Q: What does DFT-LDA give for Se (elemental selenium) (space group Pm3̄m, cubic)?
A: The DOS within ~0.4 eV of EF is 0.507 states/eV per atom.

Q: What does GGA-PBE give for a neutral vacancy on the W sublattice in Mo1 P3 Ta1 W1 (space group P3m1, trigonal) (simulation box of 24 atoms)?
A: The DOS within ~0.4 eV of EF is 0.390 states/eV per atom.

Task: estimate the GGA-PBE result for TiPtSi2 (space group Pmn21).
Answer: DOS within ~0.4 eV of EF 0.422 states/eV per atom

Q: What does DFT-LDA give for Ga substituting for Au in Li2AuGe (space group F-43m) (1 in 8) (remark: doubtful: the k-mesh, or the interpolation on it, may be too coarse)?
A: The DOS within ~0.4 eV of EF is 0.218 states/eV per atom.

Task: estimate the DFT-LDA result for SnCSi6 (space group P-42m).
Answer: DOS within ~0.4 eV of EF 0.203 states/eV per atom

Q: What does r²SCAN give for a neutral vacancy on the Mo sublattice in Al5 Mo1 (space group R3̄c, rhombohedral) (simulation box of 48 atoms)?
A: The DOS within ~0.4 eV of EF is 0.258 states/eV per atom.

Q: What does r²SCAN give for Ca1 In2 Si2 (space group P2, monoclinic)?
A: The DOS within ~0.4 eV of EF is 0.176 states/eV per atom.

Task: estimate the GGA-PBE result for Mo5 N8 W3 (space group Cm, monoclinic).
Answer: DOS within ~0.4 eV of EF 0.401 states/eV per atom

Task: estimate the DFT-LDA result for the (010) surface of orthorhombic nickel monogermanide (3.5 Å thick layer).
Answer: DOS within ~0.4 eV of EF 0.636 states/eV per atom

Q: What does GGA-PBE give for C1 Mo1 W1 (space group P3m1, trigonal)?
A: The DOS within ~0.4 eV of EF is 0.483 states/eV per atom.

Q: What does GGA-PBEsol give for Co2MnWP2 (space group Pmn21)?
A: The DOS within ~0.4 eV of EF is 0.747 states/eV per atom, the degree of spin polarisation around EF is 2.57 % and the maximum local spin moment is 2.727 Bohr magnetons.

Q: What does GGA-PBEsol give for O at the N position in theta-tantalum mononitride (space group P6̄m2, hexagonal) (1 in every 18 substituted)?
A: The DOS within ~0.4 eV of EF is 0.076 states/eV per atom.